{"compound": "ordered Hf0.75Ti0.25Ir", "space_group": "Imm2", "system": "ε_biax = -1.5% in the (100) plane, all other strains zero", "method": "optB88-vdW", "D(E) averaged from about 0.2 eV below to about 0.2 eV above E_F [states/eV per atom]": 0.687}
{"compound": "Cr3VCN", "space_group": "Imm2", "method": "LDA", "D(E) averaged from about 0.2 eV below to about 0.2 eV above E_F [states/eV per atom]": 0.822}
{"compound": "SnTaS3Se", "space_group": "P3m1", "method": "rev-vdW-DF2", "D(E) averaged from about 0.2 eV below to about 0.2 eV above E_F [states/eV per atom]": 0.372}
{"compound": "Zr2AuGa", "space_group": "I4/mmm", "method": "HSE06", "D(E) averaged from about 0.2 eV below to about 0.2 eV above E_F [states/eV per atom]": 0.689, "mean Fermi velocity ⟨v_F⟩ [10⁵ m/s]": 4.750}
{"compound": "Sc2InTe", "space_group": "R3m", "method": "HSE06", "D(E) averaged from about 0.2 eV below to about 0.2 eV above E_F [states/eV per atom]": 0.562}
{"compound": "AgCuIn2", "space_group": "I4/mmm", "method": "LDA", "D(E) averaged from about 0.2 eV below to about 0.2 eV above E_F [states/eV per atom]": 0.339, "mean Fermi velocity ⟨v_F⟩ [10⁵ m/s]": 10.81}
{"compound": "Ag3Cu", "space_group": "P63/mmc", "system": "on the lattice of Pt3Cu", "method": "HSEsol+SOC", "D(E) averaged from about 0.2 eV below to about 0.2 eV above E_F [states/eV per atom]": 0.265}
{"compound": "CdP2", "space_group": "P-3m1", "method": "rVV10", "D(E) averaged from about 0.2 eV below to about 0.2 eV above E_F [states/eV per atom]": 0.156, "mean Fermi velocity ⟨v_F⟩ [10⁵ m/s]": 6.271}